Computed values

| crystal | symmetry | method | result |
|---|---|---|---|
| Ag<sub>3</sub>SnP<sub>7</sub> (silver tin phosphide) | P2<sub>1</sub>/m, no. 11 | r²SCAN | average on-site force constant of Ag 70 N/m; average on-site force constant of Sn 131 N/m; average on-site force constant of P 200 N/m |
| SnTa3(PO4)6 | R3 | PBEsol+U | ω<sub>LO</sub>,max 1221 1/cm |